Ba₃Cr₂S₆ (No. 167), neutral chromium vacancy (site 2 of 2), 44-atom supercell, referenced to the pure elements
functional: AM05
remark: not the ground state; doubtful: it includes the strain energy of another functional's geometry
E_form: 3.58 eV

Mg₄ScSe₅ (110) (No. 139), t_film = 10.8 Å
functional: PBEsol
work function Φ: 3.05 eV

Y₈CSe₃S₄ (No. 166), neutral sulfur vacancy (site 2 of 2), 32 atoms/cell
functional: r²SCAN
density of states within about 0.4 eV of the Fermi energy: 0.370 states/eV per atom

Fe₈Co₇Ni (No. 139), neutral cobalt vacancy (site 4 of 4), 32 atoms/cell
functional: HSE06
density of states within about 0.4 eV of the Fermi energy: 0.207 states/eV per atom
degree of spin polarisation around EF: 6.75 %
total magnetization of the cell: 77.89 μ_B
highest spin magnetic moment among all atomic sites: 3.419 μ_B

MnPt₂Cu₆ (No. 12)
functional: r²SCAN
remark: not the ground state
net magnetization: 0.47 μB/atom

BaSn₂Ge₂ (No. 139), barium-site calcium, 1 of 5 replaced
functional: r²SCAN
remark: doubtful
energy of substitution: 1.08 eV

LiO₈ (No. 2), lithium-site potassium, 1 of 4 replaced
functional: r²SCAN
remark: doubtful: the average over energy may be far from the value at the Fermi level itself, and can even change the other way
density of states within about 0.4 eV of the Fermi energy: 0.284 states/eV per atom

Ge₅Si (10-10) (No. 189), d_slab = 11.9 Å, hydrogen termination
functional: HSE06
conduction band minimum below the vacuum level: 3.24 eV

Ba₂TiMnSe₆ (10-10) (No. 164), t_film = 18.0 Å
functional: PBEsol
remark: not the ground state
net magnetization: 0.28 μB/atom

LuPdAl (10-10) (No. 189), t_film = 12.4 Å
functional: PBEsol
E_surf: 1.73 J m⁻²

TiCuAl (No. 74), aluminum-site gallium, 1 of 12 replaced
functional: PBEsol
remark: doubtful: it relaxed to a cell whose proportions differ from the given one's by over 8%
energy of substitution: -0.09 eV

BaPd₂Ga (No. 194)
functional: r²SCAN
formation energy per atom: -0.72 eV atom⁻¹

Ba₂Mg₂SiGe (No. 26)
functional: r²SCAN
θD from elastic constants: 248.4 K

RuAl₃ (No. 136)
functional: r²SCAN
cell parameter a: 6.490 Å
c lattice constant: 6.552 Å

ScSe (No. 187), selenium-site sulfur, 1 of 18 replaced
functional: PBEsol
density of states within about 0.4 eV of the Fermi energy: 0.993 states/eV per atom

MoCoNi₂ (No. 139)
functional: r²SCAN
remark: doubtful: a missing or small moment may come from starting with too little spin, or none
formation energy per atom: 0.06 eV atom⁻¹